## Nb1 P1 S2 Sc1 [R3m], -0.5% (0001) biaxial strain
PBE+D3(BJ) results
mean atomic volume: 18.4 A^3/atom